Simulation summary

With DFT (PBEsol), we obtain for AuNiSn2 (P3m1) a density of states within about 0.4 eV of the Fermi energy of 0.418 states/eV per atom. With DFT (PBE), we obtain for hexagonal Au2 Cu1 Sn3 (P6₃/mcm) (+2% (0001) biaxial strain) a density of states within about 0.4 eV of the Fermi energy of 0.391 states/eV per atom, an E_strained − E_unstrained of 7.660 meV/atom and an avg. in-plane stress (+ = tension) of 2.525 GPa. With DFT (r2SCAN), we obtain for MoWN2 (P3m1) a density of states within about 0.4 eV of the Fermi energy of 0.434 states/eV per atom. Calculations on orthorhombic Co4 Fe3 Pd4 Pt1 (Pmm2) (ε_biax = -2.25% in the (010) plane, all other strains zero) with DFT (PBEsol) yield a density of states within about 0.4 eV of the Fermi energy of 0.835 states/eV per atom, a spin polarization P close to the Fermi level of -47.66 %, a maximum site-projected spin moment of 2.912 μ_B and an avg. in-plane stress (+ = tension) of -12.09 GPa. With r2SCAN+rVV10, we obtain for PdPtGeSi (Pm) (-3.6% uniaxial strain along [001], other dimensions held) a density of states within about 0.4 eV of the Fermi energy of 0.246 states/eV per atom. Experimentally, Mn (γ) at ambient pressure has an ordered moment of 2.3 μB (for Mn, antiferromagnetic state). Calculations on Mn (Fmmm) (at 20 GPa) with LAK yield a density of states within about 0.4 eV of the Fermi energy of 1.035 states/eV per atom and a maximum site-projected spin moment of 2.315 μ_B. With DFT (PBEsol), we obtain for tetragonal Ba1 Hf1 Nb1 O6 Sr1 (I4̄m2) a density of states within about 0.4 eV of the Fermi energy of 0.231 states/eV per atom. Calculations on Zr4CoNi3Si4 (Pm) (on the lattice of Ti4CoNi3Si4) with MS2 yield a density of states within about 0.4 eV of the Fermi energy of 0.444 states/eV per atom. With DFT (PBE), we obtain for monoclinic C3 Hf1 N3 Ti5 (Pm) (shear strain of +4.5% between the [001] and [010] directions) a density of states within about 0.4 eV of the Fermi energy of 0.319 states/eV per atom, an E_strained − E_unstrained of 12.53 meV/atom and a shear stress component of 8.679 GPa. With DFT (PBEsol), we obtain for tetragonal ordered Ta₀.₅Nb₀.₅Ru (P4mm) (+1.5% (110) biaxial strain) a density of states within about 0.4 eV of the Fermi energy of 0.842 states/eV per atom and an avg. in-plane stress (+ = tension) of 4.679 GPa. Calculations on hexagonal Mo1 N6 Nb5 (P6̄m2) with rSCAN yield a density of states within about 0.4 eV of the Fermi energy of 0.173 states/eV per atom. Calculations on CuAgGeO3 (Pmm2) with DFT (PBE) (remark: doubtful) yield a density of states within about 0.4 eV of the Fermi energy of 0.243 states/eV per atom and a spin polarization P close to the Fermi level of -18.55 %. Calculations on W2SeTe3 (Pm) (-1.5% uniaxial strain along [010]) with r2SCAN+D3(BJ) yield a density of states within about 0.4 eV of the Fermi energy of 0.216 states/eV per atom, an E_strained − E_unstrained of 2.346 meV/atom and a uniaxial normal stress (compression negative) of -1.909 GPa. Calculations on orthorhombic Ba3 La1 Si8 (Cmmm) (in the Ba₃SrSi₈ lattice) with DFT (PBEsol) yield a density of states within about 0.4 eV of the Fermi energy of 0.522 states/eV per atom. With DFT (r2SCAN), we obtain for monoclinic Ge3 Ni4 Pd4 Si5 (Pm) (in the Co₄Ni₄Ge₃Si₅ lattice) a density of states within about 0.4 eV of the Fermi energy of 0.255 states/eV per atom. Calculations on monoclinic Mo5 N6 Nb1 (C2/m) (uniaxial strain ε = -3% along [001]) with DFT (r2SCAN) yield a density of states within about 0.4 eV of the Fermi energy of 0.422 states/eV per atom, an E_strained − E_unstrained of 19.75 meV/atom and a uniaxial normal stress (compression negative) of -20.93 GPa. Calculations on W2NbCrN4 (P3m1) with DFT (PBEsol) yield a density of states within about 0.4 eV of the Fermi energy of 0.474 states/eV per atom. Calculations on TaNbN2 (P-6) with DFT (r2SCAN) yield a density of states within about 0.4 eV of the Fermi energy of 0.065 states/eV per atom. With DFT (PBEsol), we obtain for LiFeS2 (C2/m) (remark: doubtful) a density of states within about 0.4 eV of the Fermi energy of 0.724 states/eV per atom. With DFT (r2SCAN), we obtain for hexagonal As6 Nb5 (P6₃/mcm) a density of states within about 0.4 eV of the Fermi energy of 0.531 states/eV per atom. With DFT (LDA), we obtain for orthorhombic Mo2 S8 Ta1 W1 (Pmm2) (uniaxial strain ε = -0.8% along [001]) a density of states within about 0.4 eV of the Fermi energy of 0.225 states/eV per atom. Calculations on MoSiC2 (R3m) with DFT (PBE) yield a density of states within about 0.4 eV of the Fermi energy of 0.489 states/eV per atom. Calculations on monoclinic In1 Mg10 Tl1 (C2) (-3.6% (001) biaxial strain) with DFT (PBEsol) yield a density of states within about 0.4 eV of the Fermi energy of 0.378 states/eV per atom and an avg. in-plane stress (+ = tension) of -2.182 GPa. Calculations on orthorhombic ordered HgTe₀.₇₅S₀.₂₅ (Cmmm) with r2SCAN+rVV10 yield a density of states within about 0.4 eV of the Fermi energy of 0.466 states/eV per atom. Calculations on monoclinic B1 Fe1 Pt1 (Cm) with DFT (PBEsol) yield a density of states within about 0.4 eV of the Fermi energy of 0.693 states/eV per atom, a spin polarization P close to the Fermi level of -38.55 % and a maximum site-projected spin moment of 2.374 μ_B. With DFT (PBE), we obtain for orthorhombic Ge8 Lu4 Pd1 (Pmm2) a density of states within about 0.4 eV of the Fermi energy of 0.364 states/eV per atom. With LAK, we obtain for AuAg12In3 (Pmmm) (-0.8% uniaxial strain along [010]) a density of states within about 0.4 eV of the Fermi energy of 0.279 states/eV per atom. With DFT (PBEsol), we obtain for orthorhombic As1 Mg2 O5 (Pnnm) (uniaxial strain ε = -2% along [010]) (remark: doubtful) a density of states within about 0.4 eV of the Fermi energy of 0.481 states/eV per atom. Calculations on monoclinic Nb1 O8 Ti2 W1 (P2/m) with RPBE yield a density of states within about 0.4 eV of the Fermi energy of 0.492 states/eV per atom. With PW91, we obtain for tetragonal FeN (iron mononitride) (I4/mmm) a density of states within about 0.4 eV of the Fermi energy of 1.124 states/eV per atom and a maximum site-projected spin moment of 1.972 μ_B. With revPBE, we obtain for monoclinic Co6 Fe7 Ni1 (P2/m) (-0.5% (001) biaxial strain) a density of states within about 0.4 eV of the Fermi energy of 0.754 states/eV per atom, a spin polarization P close to the Fermi level of -62.50 % and a maximum site-projected spin moment of 2.799 μ_B. With DFT (r2SCAN), we obtain for trigonal C4 Ge4 Si7 Ta1 (P3m1) a density of states within about 0.4 eV of the Fermi energy of 0.261 states/eV per atom.